Calculated properties

r2SCAN predicts that Mg4PtAu (space group R-3m) has an unscreened intraband plasma energy of 6.16 eV, a smallest eigenvalue of the unscreened plasma frequency tensor of 5.94 eV, an energy of the lowest-lying plasmon of 8.04 eV, a −ε$_{1}$/ε$_{2}$ at 633 nm of 1.3, a percentage of solar radiation absorbed by an opaque slab of 24 % and a visible light transmittance of a 10 nm film of 28 %.
r2SCAN gives Y4Co7Sn6 (space group Im-3m) a closest Co–Sn contact distance of 2.67 angstrom and a closest Y–Co contact distance of 3.05 angstrom.
r2SCAN gives tetragonal LaCu$_{2}$As$_{2}$ (space group P4/nmm) an optical reflectivity R at 450 nm of 54 %, an optical reflectivity R at 550 nm of 51 %, an optical reflectivity R at 633 nm of 50 % and an optical reflectivity R at 650 nm of 50 %.
r2SCAN predicts that Heusler Co$_{2}$MnSn has a ratio of absorption cross-section to particle volume for a small sphere suspended in water at wavelengths of 400 to 700 nm of 9.0 μm²/μm³ and a ratio of absorption cross-section to particle volume for a small sphere suspended in water at wavelengths of 700 to 1350 nm of 9.4 μm²/μm³.